Calculated properties

When InSbSe2 (space group C2/m) is calculated with PET-MAD-S 1.6 (machine-learned potential), the θD^el is 154.0 K.

When FeP2S4 (space group C2/m) is calculated with PBEsol, the θD^el is 465.2 K.

We ran PBEsol on CsMg2Cd2As3 (space group P-4m2) and found that its θD^el is 215.1 K.

We ran PBEsol on Mg2HgSe2Te (space group Cm) and found that its θD^el is 178.1 K.

We ran PBEsol on YGeTaO6 (space group P4_2nm) and found that its θD^el is 531.9 K.

In the lab, CO (α, Pa-3) shows a Debye temperature of 103.3 K (calorimetric, low-temperature limit). We ran optPBE-vdW on carbon monoxide (space group Fm-3m) and found that its θD^el is 1035 K.

When YTiCu6 (space group Pmm2) is calculated with PBEsol, the θD^el is 313.9 K.

We ran r2SCAN on Mg2Sn3O8 (space group C2/m) (on the lattice of Mg2Ru3O8) and found that its θD^el is 366.4 K.

When PbPtO4 (space group P2/m) is calculated with r2SCAN, the θD^el is 367.1 K.

We ran r2SCAN on KTl3I4 (space group Cmmm) and found that its θD^el is 101.4 K.

We ran PBEsol on Hf2TiRu (space group P4/mmm) and found that its θD^el is 304.0 K.

When Cd2MnPN4 (space group Fmm2) is calculated with MACE-MPA-0 (machine-learned potential), the θD^el is 394.6 K.